Ru5Rh4Pt in Pm by HSE06 → near-Fermi-level density of states (DOS, window half-width ≈ 0.4 eV) 0.900 states/eV per atom
Au4 Co16 Sc1 Ti3 in No. 215 by r2SCAN (remark: doubtful) → atomic volume 12.9 Å³ per atom
Cd1 Hg1 S3 Se1 Zn2 in No. 8 by HSE06 → E_form -0.72 eV per atom
Ba1 In1 Sb1 in No. 62, Ge substitutional on Sb (Ge_Sb), 1 in 8 by PBEsol → ΔE_sub 0.79 eV
NiAl2O4 in I41/amd, Sb substituting for Al, 1 in 8 by PBEsol+DMFT → maximum long-time d-shell magnetic moment in the paramagnetic phase 1.932 μ_B, largest instantaneous d-shell moment m_inst 1.955 μ_B
Au4 Bi3 Sn2(100) in No. 12, 11.8 Å film by r2SCAN+SOC (remark: doubtful: it includes the strain energy of another functional's geometry) → surface formation energy 0.49 J/m2
Au2 Bi2 Ge1(110) in No. 2, 7.7 Å film by HSE06 → work function Φ 3.97 eV
RbMgIrCl6 in P312, (11-20) surface, 6.3 Å film by r2SCAN → electron affinity (EA) 5.39 eV
Pd3 Te10 Zr2 in No. 2, neutral vacant Te site (Va_Te) (site 5 of 5), 30-atom cell, from the pure elements by r2SCAN+D3(BJ) (remark: doubtful: it includes the strain energy of another functional's geometry) → E_form 1.35 eV
Pt5 Sb1 Sn1 in No. 123, neutral vacant Pt site (Va_Pt) (12-fold site), 28-atom cell by r2SCAN → near-Fermi-level density of states (DOS, window half-width ≈ 0.4 eV) 0.325 states/eV per atom
O4 Ta1 V1(010) in No. 14, 4.7 Å film by HSE06 → net magnetization 0.33 Bohr magnetons per atom
In1 Mg7 Sn2(100) in No. 139, 4.8 Å film by MS-B86bl → work function Φ 3.58 eV